Simulation summary

compound, space group, system, method, electron effective mass [electron masses]
Cs1 La1 Nb2 O7, "P4/mmm, #123", +2% uniaxial strain along [100], r2SCAN, 0.55
Sr2ZrSnO6, I4/m, -, RPBE, 0.48
cubic RbPbI3, -, -, MS2, 0.16
Ge1 Hf1 O8 Ti1 Zr1, "I-4, #82", -, r2SCAN, 2.53